Computed values

1. PtRhSc₂ (space group P4/mmm): r2SCAN width of hyperbolic range 0.00 eV, mean interband ε2 from 800 to 2500 nm 22
2. IrPd₃Sc₂Sn₄ (space group P4̄m2): r2SCAN absorption of a small sphere in water (400 to 700 nm) 19 μm²/μm³, absorption of a small sphere in water (700 to 1350 nm) 4.7 μm²/μm³
3. Al₂GaPtSr (space group I4mm): r2SCAN field gradient Vzz (Sr) 4.29 ×10²¹ V/m², field gradient's asymmetry (Sr) 0.00, quadrupole coupling size (Sr) 31.7 MHz, highest NQR line (Sr) 5.28 MHz, field gradient Vzz (Ga) -0.60 ×10²¹ V/m², field gradient's asymmetry (Ga) 0.00
4. C₁₂H₁₀N₄ (space group P2₁/c): r2SCAN+rVV10 electron density of states mass 11 m_e, effective density of conduction states at 300 K 9.8e+20 per cm³, distance to the next conduction band 0.00 eV, hole mass 17 m_e, hole density of states mass 13 m_e, effective density of valence states at 300 K 1.2e+21 per cm³
5. Cs₂I₈Pa (space group C2/m): r2SCAN+rVV10 nearest neighbours (Pa–I) 2.94 Å, nearest neighbours (I–I) 3.26 Å, nearest neighbours (Cs–I) 3.65 Å
6. CuGa₆ (space group Cmcm): r2SCAN field gradient Vzz (Cu) 0.96 ×10²¹ V/m², field gradient's asymmetry (Cu) 0.85, quadrupole coupling size (Cu) 5.10 MHz, highest NQR line (Cu) 2.84 MHz
7. FeGeMg (space group P4/nmm): r2SCAN mean Bader charge (Mg) 1.59 e, mean Bader charge (Fe) 0.00 e, mean Bader charge (Ge) -1.60 e
8. Ag2Zn2Al (space group C2/c): r2SCAN plasma frequency 7.70 eV, rms Fermi velocity 12.9 ×10⁵ m/s, resistivity times mean free path 11.1 ×10⁻¹⁶ Ω m², lowest plasma frequency 7.53 eV, highest plasma frequency 7.91 eV, resistivity times mean free path along best axis 10.5 ×10⁻¹⁶ Ω m²
9. CrRhPt2 (space group I-4m2): r2SCAN electrons per atom (filled shells, Cr 3d) 4.9, band centre from the Fermi level (filled shells, Cr 3d) -2.08 eV, electrons per atom (filled shells, Rh 4d) 8.2, band centre from the Fermi level (filled shells, Rh 4d) -2.71 eV, electrons per atom (filled shells, Pt 5d) 8.9, band centre from the Fermi level (filled shells, Pt 5d) -3.77 eV
10. BCCuY (space group P4/nmm): r2SCAN theoretical band gap 0.00 eV
11. CaPRh (space group I4₁md): r2SCAN interband ε2 (3 eV) 7.6, interband ε2 (5 eV) 4.4
12. Br₂Pu (space group P6₃mc): r2SCAN+rVV10 volume 30.5 Å³ per atom